{"compound": "Ru3Ge7", "space_group": "No. 229", "method": "r2SCAN meta-GGA", "remark": "metallic, and in good metals electrons carry most of the heat", "bulk over shear modulus": 4.81, "longitudinal sound speed [km/s]": 4.78, "transverse sound speed [km/s]": 1.93, "mean sound speed [km/s]": 2.18, "Debye temperature [K]": 256, "minimum lattice thermal conductivity [W/(m K)]": 0.75}
{"compound": "Zr6SnBi", "space_group": "No. 200", "method": "r2SCAN meta-GGA", "nearest neighbours (Zr–Zr) [Å]": 2.80, "nearest neighbours (Zr–Sn) [Å]": 3.16, "nearest neighbours (Zr–Bi) [Å]": 3.17}